Computed values

beta-silicon nitride, Cr dopant on a Si site, charge -2, spin 2, about Cs symmetry, nucleus: N with 2 Si at 1.65 to 1.66 Å and 1 Cr at 1.94 Å, 1.94 Å from the atom with the most spin by PBEsol on HSE06 geometries (remark: the sign means little, as η is near 1) => CQ(¹⁴N) 1.08 MHz
SiH4 adsorbed on Si-terminated tetragonal MoSi2(112) precovered with 16.9 Si per nm², 1.24 nm² cell by rev-vdW-DF2 (remark: the surface itself rearranges; the layer rearranges into a lower form than its reference; the layer has a lower arrangement that the search missed) => sum of net atomic Bader charges over the adsorbate -0.03 e, adsorption-induced work function change -0.04 eV, highest adsorbate normal-mode frequency (harmonic approximation) 2176 1/cm
Cr3Si-type HgZr3 by DFT-r2SCAN => lattice parameter along the a axis 5.583 Å; vs expt.: a = 5.558 Å (β-W type)
ZrCu2Zn in Fm-3m, r2SCAN structure by DFT-HSE06 => product of bulk resistivity and electron mean free path, ρ₀λ, for constant mean free path 16.7 ×10⁻¹⁶ Ω m²
tetragonal SrTiO3(001) exposing a bare SrO surface plane, etch step CF4(g) → CF3 (on 1 O and 1 Sr) + F (on 4 Sr and 1 Ti) (CF4 breaking its C-F bond), 1.21 nm² supercell by r2SCAN+rVV10 (remark: not checked against measurements) => Ea from the adsorbed state 1.53 eV, ΔETS (relative to the separated reactants) 1.23 eV, activation energy of the reverse reaction 4.58 eV, effective barrier, defined as the largest rise from any state to a later state 1.53 eV
Ru(0001) surface, no adsorbates or surface termination groups, reaction OMe* + H* → MeOH (ligand's removal by adsorbed hydrogen; following MeOH → OMe* + H*), 1.01 nm² supercell by RPBE//r2SCAN+rVV10 (remark: not checked against measurements) => net reaction energy to the desorbed, separated products 0.54 eV, ΔE_rxn (adsorbed products, before desorption) 0.45 eV, desorption energy of the gaseous product 0.09 eV
sinoite (disilicon dinitride oxide), In hopping between interstitial positions, path: the lowest for long-range travel along one line, charge +1 by DFT-r2SCAN (remark: not checked against measurements) => energy barrier to migration with the cell volume changed hydrostatically by -1.5% 0.845 eV, energy barrier to migration with the cell volume changed hydrostatically by +1.5% 0.790 eV, migration barrier Em (ε_biaxial = -2%, (001) plane) 0.950 eV, migration barrier Em (ε_biaxial = +2%, (001) plane) 0.731 eV, hopping barrier at ε = -1% under uniaxial stress σ ∥ [100] 0.808 eV, hopping barrier at ε = +1% under uniaxial stress σ ∥ [100] 0.829 eV
amorphous Al2O3 with 7.2 OH groups/nm², Cl atom (in CH3Cl2Si; bonded to Si; one of 2 alike) of reacted SiMeCl3 (split into CH3Cl2Si (on O) and Cl (with no bond to the surface)), adsorbate coverage of 0.90 per nm² by r2SCAN ΔSCF on r2SCAN+rVV10 geometries (remark: its lab check passed, but had no case like this; one small patch, and a learned potential made the glass; the surface is metastable, as it has a lower form; other products may be lower) => Cl 2p3/2 core-electron binding energy (CEBE) from the adsorbate-free substrate's vacuum level on a scale anchored to one measured line 205.05 eV
aqueous cleavage of the Hf-O bond of Hf(OH)3-OY(OH)2(H2O) (a cluster model of doped or mixed HfO2) by water, pure-water hydrolysis, 3 explicit water molecules added by ωB97M-V/SMD//B3LYP-D4 (remark: this method missed its lab check; includes the metal's uptake of water; the metal may hold too few waters; forms with a further bridge, which can be much lower, were left out) => ΔEel(separated reactants → reactant complex) -165.2 kJ/mol, electronic activation energy ΔE‡ for breaking the Hf–O bond, referenced to infinitely separated reactants -113.0 kJ/mol, relative electronic energy of the product complex (separated reactants set to zero) -122.7 kJ/mol
amorphous InGaZnO4, Ga atom (bonded to 4 O; 3.39 Å from the defect) at an O vacancy (charge +2; the missing O was bonded to 2 In and 1 Ga; nearest metals In at 2.3 Å, In at 2.5 Å, Ga at 3.0 Å, In at 3.2 Å and Ga at 3.4 Å) by LAK on r2SCAN geometries (remark: such values missed their lab check; a learned potential made the glass) => C_Q (e²qQ/h) of ⁷¹Ga -17.3 MHz
first intermediate in the aqueous cleavage of the Ge-O bond of Ge(OH)3-OSi(OH)3 (a cluster model of SiGe's oxide) by H3PO4, 3 further explicit waters, etchant at 1 mol/L, associative path; at this point: adduct by ωB97M-V/SMD//B3LYP-D4 => bond order (Wiberg) of the Ge–O linkage to the departing fragment 0.68, intrinsic atomic orbital partial charge on the central germanium atom 1.75 e, intrinsic atomic orbital (IAO) charge of the departing oxygen -0.99 e
vapor-phase ligand metathesis of SiH(CH3)3 with BH3 giving SiH2(CH3)2 and BH2CH3 by r2SCAN-D4//ωB97X-D3(BJ) (remark: not checked against measurements) => singlet TS enthalpy relative to isolated reactants (T = 298 K) 35.1 kJ/mol
amorphous 5:1:3 indium-gallium-zinc oxide, H atom (of a hydroxyl; nearest O at 0.966 and 2.49 Å; its O has Ga at 1.90 Å (which has 4 O), Zn at 1.99 Å (4 O)) at interstitial H (charge +1; as a hydroxyl; nearest metals Ga at 2.4 Å, Zn at 2.5 Å, Zn at 2.6 Å, Zn at 3.1 Å and Ga at 3.2 Å) by LAK on r2SCAN geometries (remark: such values missed their lab check, which had only other elements; a learned potential made the glass; includes a lasting rearrangement of the glass) => ²H C_Q 0.299 MHz, quadrupole asymmetry parameter η 0.06
gaseous SnOF2⁻, doublet, anion of: difluorooxotin by ωB97X-D3(BJ) => zero-point vibrational energy 0.127 eV
α-titanium, Sb at a substitutional site by DFT-PBEsol (remark: this method missed its lab check) => lowest principal value of the force dipole tensor (positive when it dilates the crystal) 1.5 eV, intermediate principal elastic dipole component (sign convention: positive = expansive) 1.5 eV, largest principal value of the elastic dipole tensor (positive for lattice expansion) 3.6 eV
InP(100)-(2×2), ending in P dimers with one H each by HSE06 ΔSCF on r2SCAN+rVV10 geometries (remark: its lab check passed, but had no case like this) => P 2p3/2 binding energy (interior line, about 6 Å deep, referenced to the vacuum level, calibrated to one measured line) 133.21 eV
bare TiSi2 (001) substrate (C54 phase), N atom (bonded to 2 C and Hf, and to Ti of the surface; one of 2 alike) of intact adsorbed HfCp(NMe2)3, adsorbate coverage of 0.64 per nm² by RPBE ΔSCF on r2SCAN+rVV10 geometries (remark: not checked against measurements; the thin slab distorts; the surface is metastable, as it has a lower form; partly dissociated, with a bond stretched by over 18%) => shift in nitrogen 1s binding energy from that of nitrogen bonded to 2 C and Hf in cyclopentadienyltris(dimethylamido)hafnium vapour, on adding the work function of the surface without the adsorbate -0.81 eV
GaN(10-10) passivated with one OH group on every outermost Ga and one H atom on every outermost N, band of the Ga-O stretch of OH bonded to Ga (mixed with the antisymmetric Ga-N stretch of NH bonded to three Ga; skeletal bend at NH bonded to three Ga; 6 modes per cell), 1.0 nm² surface cell by rev-vdW-DF2 => ω_harm (intensity-weighted mean) 616 1/cm
gaseous cyclo[CHCHCHCHCHCHCHCH], N2 bath gas at 100 Pa, reactant at 10 Pa by unimolecular rate theory on ωB97M-V//PBE0-D3(BJ) (remark: this method missed its lab check on main-group rates; faster routes may be missing) => common logarithm of the upper bound to the total one-step unimolecular thermal decomposition rate in s⁻¹ at 100 °C -39.4, common logarithm of the upper bound to the total one-step unimolecular thermal decomposition rate in s⁻¹ at 200 °C -27.3, common logarithm of the upper bound to the total one-step unimolecular thermal decomposition rate in s⁻¹ at 300 °C -19.5, common logarithm of the upper bound to the total one-step unimolecular thermal decomposition rate in s⁻¹ at 400 °C -13.9
indium gallium oxide (amorphous, 1 In per 5 Ga), Ga atom (bonded to 5 O at 1.88 to 1.98 Å), quenched sample no. 1, free of defects by HSE06 on r2SCAN geometries (remark: such values missed their lab check; a learned potential made the glass) => C_Q (e²qQ/h) of ⁷¹Ga -16.9 MHz
hydroxylated α-quartz SiO2(0001) surface with a geminal silanol density of 9.7 OH/nm², etch step (*O)2Si(OH)2 + HF(g) + HF(g) → (*O)SiF(OH)2 + *OH + HF(g) (HF breaking the Si-O back bond, with a second HF as the proton's relay), 1.44 nm² supercell by ωB97M-V//r2SCAN+rVV10 (remark: not checked against measurements) => initial-state coadsorption energy E_coads for both molecules (negative values indicate binding) -0.92 eV, E_rxn, isolated reactants to isolated products 0.44 eV, reaction energy from the separated reactants to the separated products, at the best site found -0.21 eV, reaction energy to the adsorbed products, referenced to the separated reactants, excluding desorption 0.01 eV
W(C6H6)2(g) + 2 SiCl4(g) + 4 H2(g) → WSi2(s) + 2 C6H6(g) + 8 HCl(g) by ωB97M-V with measured sublimation enthalpies and rev-vdW-DF2's formation energy of the solid (remark: this method missed its lab check) => 298 K reaction enthalpy 2.28 eV
2H-molybdenum disulfide, N dopant on a S site, 2H polytype, at the measured lattice, charge 0, C3v symmetry, local vibrational mode: the 2nd highest of 3, 2-fold degenerate by RPBE => wave number within the harmonic approximation 548 1/cm
gaseous RuCl2Br, name: bromodichlororuthenium by ωB97M-V//ωB97X-D3(BJ) => relative electronic energy of the sextet (quartet = 0) 0.41 eV, doublet–quartet electronic energy gap (ED − EQ) 0.44 eV